First-principles data

At the r2SCAN+rVV10 level, Fm-3m SrF2(110) on Fm-3m Pt(110) (remark: this method missed its lab check) shows a high-frequency relative permittivity ε∞ of the film normal to the interface of 2.18.